Calculated properties

compound  space group  system  functional  remark  result
β-BeH2O2  -  gold dopant on a beryllium site (Au_Be), on 1 of 8 sublattice sites  r2SCAN  -  M_tot per cell 1 μ_B; maximum atom-resolved spin moment 0.403 μ_B
NaCaIrH6  F-43m  neutral H interstitial, 72-atom cell  r2SCAN+D3(BJ)  doubtful  M_tot per cell 0.000 μ_B; maximum atom-resolved spin moment 0.000 μ_B
NiV2F12  P-1  neutral F vacancy (site 3 of 6), 45-atom cell  r2SCAN  -  M_tot per cell 7 μ_B; maximum atom-resolved spin moment 1.747 μ_B
tetragonal FeGa5  I4/mcm  cobalt dopant on an iron site (Co_Fe), on 1 of 8 sublattice sites  PBEsol  doubtful  M_tot per cell 3.478 μ_B
orthorhombic La3IrO7  Cmcm  platinum dopant on an iridium site (Pt_Ir), on 1 of 4 sublattice sites  HSE06  -  M_tot per cell 7 μ_B; maximum atom-resolved spin moment 1.363 μ_B
monoclinic GaAlO3  Cm  lead dopant on a gallium site (Pb_Ga) (site 2 of 3), on 1 of 9 sublattice sites  rev-vdW-DF2  -  M_tot per cell 0.925 μ_B; maximum atom-resolved spin moment 0.233 μ_B
Sr3P2  P-3m1  neutral Sr vacancy (12-fold site), 30-atom cell  r2SCAN  doubtful: it relaxed to a cell whose proportions differ from the given one's by over 8%  M_tot per cell 1.221 μ_B; maximum atom-resolved spin moment 0.061 μ_B
monoclinic TlCr5Se8  C2/m  neutral thallium self-interstitial (Tl_i), 28 atoms per supercell  r2SCAN  -  M_tot per cell 31 μ_B; maximum atom-resolved spin moment 3.174 μ_B